HSE run on C54-titanium disilicide, Re_Si defect, 1 in every 24 substituted finished: substitution energy = 1.65 eV
HSE run on Ta2LaKO6 (Fm-3m), Sr_K defect, 1 in every 4 substituted finished: substitution energy = -0.31 eV
GGA-PBEsol run on Ge4Sb4S5Te5 (P1), Cl_S defect (site 4 of 5), 1 in every 10 substituted (remark: doubtful: it includes the strain energy of another functional's geometry) finished: substitution energy = -0.07 eV
r2SCAN+rVV10 run on alpha-germanium monotelluride (R3m), Au_Ge defect, 1 in every 16 substituted (remark: doubtful: it includes the strain energy of another functional's geometry) finished: substitution energy = 0.54 eV
HSE run on SnLa3O (R-3m), Cl_O defect, 1 in every 7 substituted finished: substitution energy = 3.64 eV
HSE run on Ga2Cu3Y (Cmmm), Ag_Cu defect (8-fold site), 1 in every 18 substituted finished: substitution energy = 0.42 eV
GGA-PBEsol run on Zn5YMg7 (C2), Ga_Zn defect (12-fold site), 1 in every 10 substituted (remark: doubtful) finished: substitution energy = -0.16 eV
GGA-PBEsol run on AuPt9Rh2 (P4/mmm), Zn_Rh defect, 1 in every 4 substituted finished: substitution energy = -1.38 eV
PET-OMAD-S (machine-learned potential) run on GaCsP (Immm), Ge_P defect, 1 in every 10 substituted finished: substitution energy = 1.29 eV
LDA run on PdLi2TeO6 (R3), As_Te defect, 1 in every 4 substituted (remark: doubtful: it includes the strain energy of another functional's geometry) finished: substitution energy = 0.46 eV
r2SCAN+SOC run on PdSbF6 (Fm-3m), Pb_Sb defect, 1 in every 4 substituted (remark: doubtful: it includes the strain energy of another functional's geometry) finished: substitution energy = 0.11 eV
LAK run on PtSn2TiS8 (P-3m1), Bi_Sn defect, 1 in every 6 substituted (remark: doubtful: it includes the strain energy of another functional's geometry) finished: substitution energy = 1.89 eV